Simulation summary

compound	space group	case	functional	remark	result
monoclinic HfO2(-111) hydroxylated to 2.3 bridged and 2.3 terminal OH groups/nm²	-	N atom (in C4H13HfN2O; bonded to 2 C and Hf, and to Hf of the surface; one of 2 alike) of the adsorbed product of the step O-Hf(NMe2)3* + H2O → O-Hf(NMe2)2(OH)* + HNMe2 (earlier: Hf(NMe2)4 binds at O-H and loses NMe2 as HNMe2), at a coverage of 0.76/nm²	PBEsol ΔSCF on r2SCAN+rVV10 geometries	its lab check passed, but had no case like this; the product may have lower forms	core-level N 1s binding energy (from the vacuum level of the adsorbate-free surface, calibrated to one measured line) 403.31 eV
(Sc,Ta)-codoped Hf0.5Zr0.5O2 in the non-polar Pbcn phase, with Sc on 3.12% and Ta on 3.12% of cation sites	-	stress-free, Hf15Zr15ScTaO64 SQS supercell, one configuration	DFT (r2SCAN)	not checked against measurements	energy relative to the polar Pca21 phase 37.3 meV per formula unit
SiH* → H* + Si* step on silicon-terminated CoSi2(111)	-	-	harmonic transition-state theory on r2SCAN+rVV10//rev-vdW-DF2	the same calculation in rev-vdW-DF2 missed its lab check on barriers	log10 of the forward rate constant in s⁻¹ (200 °C) 1.2; log10 of the forward rate constant in s⁻¹ (300 °C) 3.3; log10 of the forward rate constant in s⁻¹ (400 °C) 4.8; log10 of the backward rate constant in s⁻¹ (300 °C, per site at unit coverages) 4.3
bare Ru(0001) surface	-	reaction Ru(EtCp)2 → C14H17Ru* + H* (by C-H scission; Ru(EtCp)2 = bis(ethylcyclopentadienyl)ruthenium) at a full inhibitor layer of methoxytrimethylsilane (bound by SiMe3(OMe) → SiC4H11O* + ½ H2; 2.5 per nm²), in-plane cell area 1.57 nm²	rev-vdW-DF2//r2SCAN+rVV10	not checked against measurements	reaction energy (from the separated reactants to the adsorbed products) -0.11 eV
amorphous In-Zn oxide (In:Zn = 5:1)	-	O atom (bonded to 3 In and 1 Zn; 3.88 Å from the defect) at interstitial H (charge +1; as a hydroxyl; nearest metals In at 2.6 Å, In at 2.7 Å, In at 2.9 Å, In at 3.0 Å and In at 3.2 Å)	DFT (r2SCAN)	not checked against measurements; a learned potential made the glass; without the cell's charged background, about 0.2 eV higher per unit of positive charge; with the core hole its sign may differ	initial-state O 1s binding-energy shift (relative to its element's mean in the defect-free film) 0.16 eV; initial-state O 1s binding-energy shift (relative to the same atom without the defect) 0.12 eV
dissociation step *SiH2CH3 → *CH3 + *SiH2 on the (110) facet of W	-	-	r2SCAN+rVV10//rev-vdW-DF2	the same calculation in rev-vdW-DF2 missed its lab check	activation barrier from the adsorbed reactant 1.12 eV
alpha-quartz SiO2	-	Ag_i center, charge 0, spin 1/2, about C2 symmetry, nucleus: O with 2 Si at 1.62 to 1.63 Å, 2.96 Å from the atom with the most spin, mean of 2 alike	hybrid DFT (HSE06)	this charge is never the stable one	principal ¹⁷O hyperfine value (smallest in size) -12.3 MHz; principal ¹⁷O hyperfine value (middle in size) -12.4 MHz; principal ¹⁷O hyperfine value (largest in size) -14.7 MHz; core-polarization part of the isotropic ¹⁷O hyperfine coupling 0.25 MHz
reaction chain-C6* → CCCC* + C2* on Si-terminated MnP-type RhSi(011) (axes b < a < c)	-	chain-C6: a chain of bare carbon atoms	harmonic transition-state theory on RPBE//rev-vdW-DF2	-	log10 of the forward rate constant in s⁻¹ (200 °C) -7.3; log10 of the forward rate constant in s⁻¹ (300 °C) -3.7; log10 of the forward rate constant in s⁻¹ (400 °C) -1.2; log10 of the backward rate constant in s⁻¹ (300 °C, per site at unit coverages) 1.3
Ni(CH3NC(CH3)NCH2) adsorbed on Ni-terminated δ-Ni2Si(100) (axes b < a < c)	-	-	rev-vdW-DF2	-	C-C bond length within the adsorbate 1.50 Å
Mg	Im-3m	r2SCAN-optimized geometry	DFT (PBEsol)	the lattice has imaginary phonons at 295 K in one or more functionals	product ρλ of resistivity and mean free path (constant mean free path) 8.38 ×10⁻¹⁶ Ω m²
an isolated pair of neutral Cu and Xe atoms	-	lowest electronic state found, relative to the separate atoms	scalar-relativistic PBE0	not checked against measurements	interaction energy (2.2 Å apart) 0.798 eV; interaction energy (2.4 Å apart) 0.314 eV; interaction energy (2.6 Å apart) 0.127 eV
gas-phase protolysis Cu(iPr-amd) + N2H4 → Cu(NH2NH) + HiPr-amd	-	HiPr-amd: N,N'-diisopropylacetamidine, iPr-amd: N,N'-diisopropylacetamidinate	PW6B95-D3(BJ)//ωB97X-D3(BJ)	the same calculation in ωB97M-V missed its lab check on activation energies; the saddle lies below the separated products	activation enthalpy at 298 K (from separated reactants, singlet path) -67.3 kJ/mol
isolated Zn atom on free-standing monolayer 1H-MoS2 with one ring bounded by three vacant S columns	-	-	HSE06+rVV10 on r2SCAN+rVV10 geometries	not checked against measurements; leaving the opening costs more	barrier to pass through the sheet from where it lands 1.67 eV
the gas-phase reaction WOF4 → WF4 + O	-	-	PBE0-D3(BJ)	not checked against measurements	reaction enthalpy at 298 K 687.9 kJ/mol; reaction entropy at 298 K and 1 bar 152 J/(mol K)
the reactant complex of the gas-phase oxidative addition Co(CH2CHCH2)(CO)2 + NH3 → CoH(CH2CHCH2)(NH2)(CO)2	-	singlet	ωB97X-D3(BJ)	-	N-H distance (bond that the reaction breaks) 1.01 Å; N-H Mayer bond order (bond that the reaction breaks) 0.98; Co-N distance (bond that the reaction forms) 2.15 Å; Co-N Mayer bond order (bond that the reaction forms) 0.27; Co-H distance (bond that the reaction forms) 2.68 Å; Co-H Mayer bond order (bond that the reaction forms) 0.00
lone Co adatom on TiN(111) with a complete NH adlayer where the next N atoms would sit	-	no chemical reaction with the support	r2SCAN+rVV10	this method missed its lab check; an idealized termination	binding energy against the free atom (positive if bound) 3.03 eV
gas-phase reaction e + RuHF3 → RuF3 + H⁺ + 2e	-	-	CCSD(T)//ωB97X-D3(BJ)	not checked against measurements; a ground state's spin is unsure	thermochemical threshold energy at 0 K 15.92 eV
dissociative electron capture by Rh(OAc) to form Rh + OAc⁻ in the gas phase	-	-	ωB97M-V//ωB97X-D3(BJ)	not checked against measurements; a ground state's spin is unsure; an atom's spin-orbit lowering may be too small	thermochemical threshold energy at 0 K 0.62 eV
oxygen vacancy near the a-HfO2/a-InGaZn4O7 interface	-	0.9 Å into the a-InGaZn4O7 from interface 2	HISS	one site in one model; shallow levels aren't counted; a nearby site is lower; a lower state of another sort isn't counted; a lower structure may be missing	stable charge with the Fermi level at the VBM of amorphous InGaZn4O7 2 e; stable charge with the Fermi level at the CBM of amorphous InGaZn4O7 0.00 e
the gas-phase dissociative ionization e⁻ + AlH2(OH2) → AlH(OH2)⁺ + H + 2 e⁻	-	-	B2GP-PLYP-D3(BJ)//ωB97X-D3(BJ)	not checked against measurements	thermochemical threshold energy at 0 K 8.98 eV
single W adatom on monolayer h-BN	-	-	transition-state theory on rev-vdW-DF2	the same calculation in r2SCAN+rVV10 missed its lab check on barriers; the prefactor is assumed, and may be tenfold off; only a scale, as the barrier is under 3 kT	rate per path of hopping in the easiest direction (25 °C) 4.6e+12 s⁻¹; rate per path of hopping in the easiest direction (100 °C) 6.1e+12 s⁻¹; rate per path of hopping in the easiest direction (250 °C) 9.1e+12 s⁻¹; rate per path of hopping in the easiest direction (400 °C) 1.2e+13 s⁻¹
Cu	Fm-3m	(001)[110] shear loading, all other σij = 0	RPBE	not checked against measurements; in r2SCAN an instability sets in before the peak	engineering shear strain at the peak stress 22.8 %
a-In-Zn-O (cation ratio In:Zn = 1:2)	-	O atom (neighbours Zn at 1.99 Å (which has 4 O), Zn at 2.01 Å (4 O), Zn at 2.02 Å (4 O), In at 2.05 Å (5 O); 2.55 Å from the defect) at an O vacancy (charge +1; the missing O was bonded to 2 In and 1 Zn; nearest metals Zn at 1.7 Å, In at 2.1 Å, In at 2.1 Å, Zn at 2.9 Å and Zn at 3.2 Å)	LAK on r2SCAN geometries	a learned potential made the glass; this form is never the stable one in HSE06	net s spin on the atom (in its PAW sphere) 0.003 electrons; net p spin on the atom (in its PAW sphere) 0.049 electrons
adlayer of atomic Si on Si-terminated hexagonal MoSi2(10-11)	-	slab cell with a surface area of 1.07 nm²	rev-vdW-DF2	not checked against measurements; at best metastable in rev-vdW-DF2	mean formation energy per adsorbate (16.9 per nm², against SiH4(g) and H2(g)) -0.06 eV